Simulation summary

* Ba3Ga3TaSi2O14 (space group P321), electrons: HSE06+SOC Seebeck coefficient at 900 K (doping 1e+18 per cm³) -617 μV/K, Seebeck coefficient at 900 K (doping 1e+19 per cm³) -420 μV/K, Seebeck coefficient at 900 K (doping 1e+20 per cm³) -232 μV/K, Seebeck coefficient at 900 K (doping 1e+21 per cm³) -84 μV/K
* RbSb4F13 (space group I4/m, no. 87), n-type conduction: HSE06+SOC Seebeck coefficient at 900 K (doping 1e+18 per cm³) -744 μV/K, Seebeck coefficient at 900 K (doping 1e+19 per cm³) -545 μV/K, Seebeck coefficient at 900 K (doping 1e+20 per cm³) -348 μV/K, Seebeck coefficient at 900 K (doping 1e+21 per cm³) -157 μV/K
* Ba2GeSe4 (space group P21/m, no. 11), n-type conduction: HSE06+SOC Seebeck coefficient at 900 K (doping 1e+18 per cm³) -625 μV/K, Seebeck coefficient at 900 K (doping 1e+19 per cm³) -428 μV/K, Seebeck coefficient at 900 K (doping 1e+20 per cm³) -238 μV/K, Seebeck coefficient at 900 K (doping 1e+21 per cm³) -76 μV/K
* InAlN2 (space group Pna21), holes: HSE06+SOC Seebeck coefficient at 900 K (doping 1e+18 per cm³) 821 μV/K, Seebeck coefficient at 900 K (doping 1e+19 per cm³) 623 μV/K, Seebeck coefficient at 900 K (doping 1e+20 per cm³) 425 μV/K, Seebeck coefficient at 900 K (doping 1e+21 per cm³) 234 μV/K
* Cd4ZnS5 (space group R3m), holes: r2SCAN+SOC Seebeck coefficient at 900 K (doping 1e+18 per cm³) 731 μV/K, Seebeck coefficient at 900 K (doping 1e+19 per cm³) 533 μV/K, Seebeck coefficient at 900 K (doping 1e+20 per cm³) 338 μV/K, Seebeck coefficient at 900 K (doping 1e+21 per cm³) 165 μV/K
* Bi2MgO4 (space group C2/m, no. 12), mobile holes (h⁺): HSE06+SOC Seebeck coefficient at 900 K (doping 1e+18 per cm³) 780 μV/K, Seebeck coefficient at 900 K (doping 1e+19 per cm³) 582 μV/K, Seebeck coefficient at 900 K (doping 1e+20 per cm³) 385 μV/K, Seebeck coefficient at 900 K (doping 1e+21 per cm³) 200 μV/K
* TaRuSb (space group F-43m), electrons: r2SCAN+SOC (remark: The undoped crystal's own electrons and holes change the coefficient by 10 μV/K or more up to 10¹⁸ per cm³ at 900 K, and the second set's often at heavier doping and lower temperature too. Those values hang on the gap, and on giving electrons and holes the same relaxation time. HSE06 gives these bands a gap of 1.27 eV) Seebeck coefficient at 900 K (doping 1e+18 per cm³) -350 μV/K, Seebeck coefficient at 900 K (doping 1e+19 per cm³) -405 μV/K, Seebeck coefficient at 900 K (doping 1e+20 per cm³) -226 μV/K, Seebeck coefficient at 900 K (doping 1e+21 per cm³) -108 μV/K
* Cs2NaBiCl6 (space group Fm-3m, no. 225), mobile holes (h⁺): HSE06+SOC Seebeck coefficient at 900 K (doping 1e+18 per cm³) 773 μV/K, Seebeck coefficient at 900 K (doping 1e+19 per cm³) 575 μV/K, Seebeck coefficient at 900 K (doping 1e+20 per cm³) 376 μV/K, Seebeck coefficient at 900 K (doping 1e+21 per cm³) 169 μV/K
* Ca2ZnPN (space group P21/m, no. 11), mobile holes (h⁺): HSE06+SOC Seebeck coefficient at 900 K (doping 1e+18 per cm³) 595 μV/K, Seebeck coefficient at 900 K (doping 1e+19 per cm³) 398 μV/K, Seebeck coefficient at 900 K (doping 1e+20 per cm³) 211 μV/K, Seebeck coefficient at 900 K (doping 1e+21 per cm³) 62 μV/K
* Sc2Rh5GeB2 (space group P4/mbm, no. 127), n-type conduction: r2SCAN+SOC (remark: The undoped crystal's own electrons and holes change the coefficient by 10 μV/K or more up to 10²¹ per cm³ at 300 K, up to 10²¹ at 600 K and up to 10²¹ at 900 K, and the second set's often at heavier doping and lower temperature too. Those values hang on the overlap, and on giving electrons and holes the same relaxation time. r2SCAN can close a real gap. HSE06 gives these bands no gap) Seebeck coefficient at 900 K (doping 1e+18 per cm³) -34 μV/K, Seebeck coefficient at 900 K (doping 1e+19 per cm³) -34 μV/K, Seebeck coefficient at 900 K (doping 1e+20 per cm³) -33 μV/K, Seebeck coefficient at 900 K (doping 1e+21 per cm³) -32 μV/K
* SrZn2O3 (space group Immm, no. 71), n-type conduction: r2SCAN+SOC Seebeck coefficient at 900 K (doping 1e+18 per cm³) -486 μV/K, Seebeck coefficient at 900 K (doping 1e+19 per cm³) -291 μV/K, Seebeck coefficient at 900 K (doping 1e+20 per cm³) -121 μV/K
* Ba4AgAuO6 (space group Cmcm), holes: HSE06+SOC Seebeck coefficient at 900 K (doping 1e+18 per cm³) 702 μV/K, Seebeck coefficient at 900 K (doping 1e+19 per cm³) 503 μV/K, Seebeck coefficient at 900 K (doping 1e+20 per cm³) 308 μV/K, Seebeck coefficient at 900 K (doping 1e+21 per cm³) 134 μV/K
* CaSb2O4 (space group C2/m, no. 12), mobile holes (h⁺): r2SCAN+SOC Seebeck coefficient at 900 K (doping 1e+18 per cm³) 723 μV/K, Seebeck coefficient at 900 K (doping 1e+19 per cm³) 525 μV/K, Seebeck coefficient at 900 K (doping 1e+20 per cm³) 329 μV/K, Seebeck coefficient at 900 K (doping 1e+21 per cm³) 154 μV/K
* Ag2GeS3 (space group Cc), holes: r2SCAN+SOC (remark: The undoped crystal's own electrons and holes change the coefficient by 10 μV/K or more up to 10¹⁹ per cm³ at 900 K, and the second set's often at heavier doping and lower temperature too. Those values, of which some even have their sign reversed, hang on the gap, and on giving electrons and holes the same relaxation time. r2SCAN usually makes a gap too narrow. HSE06 gives these bands a gap of 1.54 eV) Seebeck coefficient at 900 K (doping 1e+18 per cm³) -35 μV/K, Seebeck coefficient at 900 K (doping 1e+19 per cm³) 554 μV/K, Seebeck coefficient at 900 K (doping 1e+20 per cm³) 380 μV/K, Seebeck coefficient at 900 K (doping 1e+21 per cm³) 187 μV/K
* La2O(CN2)2 (space group C2/c, no. 15), mobile holes (h⁺): r2SCAN+SOC Seebeck coefficient at 900 K (doping 1e+18 per cm³) 807 μV/K, Seebeck coefficient at 900 K (doping 1e+19 per cm³) 608 μV/K, Seebeck coefficient at 900 K (doping 1e+20 per cm³) 410 μV/K, Seebeck coefficient at 900 K (doping 1e+21 per cm³) 213 μV/K
* Be4Te3Se (space group P-4m2), electrons: r2SCAN+SOC Seebeck coefficient at 900 K (doping 1e+18 per cm³) -608 μV/K, Seebeck coefficient at 900 K (doping 1e+19 per cm³) -412 μV/K, Seebeck coefficient at 900 K (doping 1e+20 per cm³) -228 μV/K, Seebeck coefficient at 900 K (doping 1e+21 per cm³) -91 μV/K